## silanol-terminated SiO2 (α-cristobalite, (101) face) with 4.9 single ≡Si–OH sites per nm², C atom (in C4H13MoN2; bonded to 3 H and N; 1.8 Å above the adsorbate-free surface's top heavy atom; one of 2 alike) of the adsorbed product of the step O-Mo(NMe2)3* → O-MoH(NMe2)2* + MeN=CH2 (earlier: Mo(NMe2)4 binds at O-H and loses NMe2 as HNMe2), coverage = 0.61/nm2
HSE06 ΔSCF on r2SCAN+rVV10 geometries results
remark: not checked against measurements; not fully relaxed in its magnetic state; the product may have lower forms
core-level C 1s binding-energy shift (relative to C bonded to 3 H and N in gaseous Mo(NMe2)4): 0.21 eV